Formula; Symmetry; System; Functional; Remark; Result
In4AuSb5; R-3m; -; r²SCAN+rVV10+SOC; doubtful; D(E) averaged from about 0.2 eV below to about 0.2 eV above EF 0.475 states/eV per atom
Al5 Co1 Rh4; P4/mmm, tetragonal; -; r²SCAN; -; D(E) averaged from about 0.2 eV below to about 0.2 eV above EF 0.262 states/eV per atom
rhombohedral perovskite LaNiO3; -; (0001)-plane biaxial strain: +3%, cell clamped out of plane; PBEsol; -; "D(E) averaged from about 0.2 eV below to about 0.2 eV above EF 0.453 states/eV per atom; E(ε) − E(0) 23.65 meV atom⁻¹; average of the two in-plane principal stresses (tension taken as positive) 11.12 GPa"
Hf5 Ir1; C2/m, monoclinic; -; HISS; -; D(E) averaged from about 0.2 eV below to about 0.2 eV above EF 0.639 states/eV per atom
Br2 Cl4 Ir1 Li2; P-1, triclinic; +2% equibiaxial strain in (001); r²SCAN-L; -; D(E) averaged from about 0.2 eV below to about 0.2 eV above EF 0.814 states/eV per atom
Co3 Ni3 Pd2; P3m1, trigonal; -; AM05; -; "D(E) averaged from about 0.2 eV below to about 0.2 eV above EF 1.185 states/eV per atom; spin polarization around the Fermi energy -71.40 %; largest atomic spin magnetic moment 1.805 μB"
Fe3 Pt2; I4/mmm, tetragonal; -; PBEsol; doubtful; "D(E) averaged from about 0.2 eV below to about 0.2 eV above EF 0.983 states/eV per atom; spin polarization around the Fermi energy -5.71 %"
Ir2 Ni1 Si1 Ti3 Zn2; Amm2, orthorhombic; -; LDA; -; D(E) averaged from about 0.2 eV below to about 0.2 eV above EF 0.576 states/eV per atom
Ba2IrPdIn4; Amm2; -; N12; -; D(E) averaged from about 0.2 eV below to about 0.2 eV above EF 0.471 states/eV per atom
NbTiSnS6; P3m1; -; LDA; -; D(E) averaged from about 0.2 eV below to about 0.2 eV above EF 0.305 states/eV per atom
Ga3 Mn4 Nb1; I4/mmm, tetragonal; -; MS1; -; "D(E) averaged from about 0.2 eV below to about 0.2 eV above EF 0.424 states/eV per atom; spin polarization around the Fermi energy -9.73 %; largest atomic spin magnetic moment 3.345 μB"
Bi2 La2 Ni1 Pd1; P-6m2, hexagonal; lattice fixed to that of La2PdNiSb2; r²SCAN; -; D(E) averaged from about 0.2 eV below to about 0.2 eV above EF 0.429 states/eV per atom
Co2 Ni1 Pt1; P4/mmm, tetragonal; -; r²SCAN+rVV10; -; "D(E) averaged from about 0.2 eV below to about 0.2 eV above EF 0.751 states/eV per atom; average electron speed at the Fermi level 4.049 10⁵ m/s; spin polarization around the Fermi energy -60.24 %; largest atomic spin magnetic moment 2.040 μB"
Mo1 Ti7; P4/mmm, tetragonal; -; PBEsol; -; D(E) averaged from about 0.2 eV below to about 0.2 eV above EF 1.869 states/eV per atom
TiCr2; Fd-3m; +1.2% uniaxial strain along [111]; MGGAC; doubtful: the k-mesh, or the interpolation on it, may be too coarse; D(E) averaged from about 0.2 eV below to about 0.2 eV above EF 0.479 states/eV per atom
Sb1 Se2 Sn1; P21/m, monoclinic; -0.5% equibiaxial strain in (001); LDA; -; D(E) averaged from about 0.2 eV below to about 0.2 eV above EF 0.190 states/eV per atom